DFT results

With r2SCAN, we obtain for AlB3P4 (Cm, no. 8) a minimum first-shell distance around P of 1.939 Å and a maximum first-shell bond length around phosphorus of 2.298 Å.

Calculations on Cs3RbAu2P2 (Pm, no. 6) with r2SCAN yield a minimum first-shell distance around P of 2.401 Å and a maximum first-shell bond length around phosphorus of 2.401 Å.

Calculations on POFCl2 (P21/c, no. 14) with r2SCAN+D3(BJ) yield a minimum first-shell distance around P of 1.455 Å and a maximum first-shell bond length around phosphorus of 1.540 Å.